We ran r2SCAN meta-GGA on intermetallic Sc2InSn3 in I41/amd and found that its average volume of scandium atoms by Bader partitioning is 12.9 Å3, its average volume of indium atoms by Bader partitioning is 24.3 Å3 and its average volume of tin atoms by Bader partitioning is 29.8 Å3.
We ran r2SCAN meta-GGA on V4MnGa in P4/mmm and found that its number of electrons in occupied 4p states per Ga atom is 2.6 and its barycentre of the filled part of the Ga 4p band referenced to the Fermi energy is -3.06 eV.
When the 193Ir Mössbauer spectrum of intermetallic Y2Ir2Al in C2/c is calculated with r2SCAN meta-GGA, the Ir isomer shift δ (vs. Ir metal) is 1.57 mm/s.
When the lanthanum silver silicide LaAgSi in Immm is calculated with r2SCAN meta-GGA, the E_form is -0.60 eV atom⁻¹.
We ran r2SCAN meta-GGA on intermetallic SrNiGa4 in Cmcm and found that its bulk modulus is 67 GPa.
When the rubidium barium protactinium oxide Rb2BaPa2O7 in I4/mmm is calculated with r2SCAN meta-GGA, the atomic volume is 18.7 Å3/atom.
We ran r2SCAN meta-GGA on VSbS2 in C2/c and found that its bulk modulus is 70 GPa.
When intermetallic BaRh2Bi2 in P21/m is calculated with r2SCAN+rVV10, the number of electrons in occupied 6p states per Bi atom is 3.5 and the barycentre of the filled part of the Bi 6p band referenced to the Fermi energy is -3.21 eV.